{"formula": "P42/nmc-phase Hf0.5Zr0.5O2 (tetragonal)", "case": "clamped to the polar phase's (111) plane at -2% biaxial strain, in its own lowest orientation, one quasi-random Hf16Zr16O64 cell", "xc": "r2SCAN+rVV10", "remark": "the tetragonal cell is distorted, and is tetragonal only on average", "CN_eff(Hf)": 6.3, "average first-shell bond length of Hf [angstrom]": 2.122, "CN_eff(Zr)": 6.3, "average first-shell bond length of Zr [angstrom]": 2.134, "CN_eff(O)": 3.2, "average first-shell bond length of O [angstrom]": 2.130}
{"formula": "monoclinic (P21/c) HfO2", "case": "clamped to the polar phase's (001) plane at +1% biaxial strain, in its own lowest orientation", "xc": "r2SCAN+rVV10", "CN_eff(Hf)": 6.8, "average first-shell bond length of Hf [angstrom]": 2.134, "CN_eff(O)": 3.5, "average first-shell bond length of O [angstrom]": 2.135}
{"formula": "ferroelectric Pca21-phase HfO2 with uncompensated V_O (1.56% of O sites)", "case": "(001) film at 0% biaxial strain, Hf32O63 cell", "xc": "r2SCAN+rVV10", "CN_eff(Hf)": 6.7, "average first-shell bond length of Hf [angstrom]": 2.130, "CN_eff(O)": 3.4, "average first-shell bond length of O [angstrom]": 2.129}